When a neutral Ba-on-Pr antisite in rhombohedral Ba2PrSbO6 (R-3, rhombohedral) (cell size N_atoms = 40) is calculated with PBEsol+SOC (remark: doubtful), the cell spin magnetic moment is 4.823 μB, the largest local magnetic moment (spin contribution) is 1.549 μB and the maximum absolute site-resolved orbital moment m_orb is 1.406 μB.

When Ru replacing vanadium in A15 trivanadium silicide (Pm-3n, cubic) (1 out of 24) is calculated with DFT (r2SCAN), the substitutional energy is -1.10 eV.

We ran SevenNet-l3i5 (machine-learned potential) on a neutral Pt-on-Co antisite (site 1 of 2) in hexagonal IrCo6Pt (P-6m2, hexagonal) (24-atom simulation cell, with respect to the elemental phases) and found that its formation energy is 0.07 eV.

We ran vdW-DF-cx on a neutral missing Ge atom (4-fold site) in tetragonal La2Rh4AlGe3 (P-4m2, tetragonal) (30-atom simulation cell, with respect to the elemental phases) (remark: doubtful: it includes the strain energy of another functional's geometry) and found that its formation energy is 1.87 eV.

We ran HSEsol on Ti replacing Y (12-fold site) in tetragonal Y2Pt5Si2 (P4/mmm, tetragonal) (1 out of 8) and found that its density of electronic states g(E) within roughly 0.4 eV on either side of the Fermi level is 0.324 states/eV per atom.

We ran DFT (r2SCAN) on Cl replacing Te (site 1 of 6) in trigonal CdZn2Te3 (P3m1, trigonal) (1 out of 18) and found that its theoretical widest band gap in the vicinity of the Fermi level is 0.935 eV and its theoretical HOMO-LUMO gap is 0.000 eV.

When the (001) surface plane of cubic CrSbSe (P213, cubic) (12.6 Å thin film) is calculated with DFT (PBEsol), the surface energy is 0.82 J/m^2.

When Na replacing Cu (site 2 of 2) in kesterite CZTSe (1 out of 10) is calculated with DFT (r2SCAN), the substitutional energy is -1.32 eV.

We ran r2SCAN+rVV10 on the (110) surface of CoNiCu3Al5 (P4mm) (8.2 Å film) and found that its theoretical band-gap energy is 0.00 eV.

We ran DFT (PBEsol) on Bi replacing Ti in a sheet of HfTi2Te6 (1 out of 8) (remark: doubtful: it includes the strain energy of another functional's geometry) and found that its substitutional energy is 2.09 eV.

We ran hybrid DFT (HSE06) on AsP3 (R3) and found that its compression modulus is 43 GPa.

When the (110) surface plane of cubic InNiBi (F-43m, cubic) (4.5 Å thin film) is calculated with DFT (PBEsol), the E_vac − E_F is 4.13 eV.

We ran PET-OMAD-S (machine-learned potential) on triclinic Cu4Zn2Ge2S4Te3Se (P1, triclinic) and found that its G_H is 28.19 GPa, its VRH-averaged elastic modulus E is 74.15 GPa, its highest Γ-point phonon frequency of the simulation cell is 337.4 cm-1, its formation energy referenced to the C2 phases of Cu2ZnGeS2Te2 and Cu2ZnGeS2Se2 is 5.742 meV per atom, its Poisson's ratio ν_H in the Hill approximation is 0.315 and its isotropic aggregate V_P is 4.387 km/s.

When the (110) surface plane of orthorhombic Nb2W2Mo (Fmm2, orthorhombic) (5.2 Å thin film) is calculated with DFT (r2SCAN), the E_vac − E_F is 4.00 eV.

When Bi replacing Te (next to 3 Sc) in trigonal Sc2GeSb2Te7 (P-3m1, trigonal) (1 out of 21) is calculated with hybrid DFT (HSE06) (remark: doubtful), the theoretical widest band gap in the vicinity of the Fermi level is 0.464 eV, the cell spin magnetic moment is 0.021 μB and the largest local magnetic moment (spin contribution) is 0.004 μB.

When Al replacing Sn in triclinic Pd8AuSn2 (P-1, triclinic) (1 out of 6) is calculated with DFT (PBEsol), the substitutional energy is -0.66 eV.